Computed values

Compound; Space group; Theory; Remark; Incompressibility [GPa]; experiment
Fe2NbZr; Amm2; PET-OMat-S (machine-learned potential); doubtful: it relaxed to a cell whose proportions differ from the given one's by over 8%; 112; -
Ni3Pd3FeMn; P4mm; MACE-MPA-0 (machine-learned potential); -; 169; -
Zr6CN3; R3; PET-OMAD-S (machine-learned potential); -; 176; -
Zn8S5Se3; P3m1; Stillinger-Weber (force field); -; 85; -
AgSrSi3; I4mm; PET-MAD-S 1.6 (machine-learned potential); -; 73; -
TiSiC2; P3m1; PBEsol; -; 191; -
rock salt AlP; Fm-3m; WC; -; 108; AlP (F-43m): bulk modulus 95 GPa
Ta4Si3Ge; Pmmm; PET-OMAD-S (machine-learned potential); -; 181; -